Computed values

YRu2Ge2 (I4/mmm) was studied in r²SCAN, where its resistivity at 300 K (a) equals 27 μΩ cm and its resistivity at 300 K (c) equals 14 μΩ cm.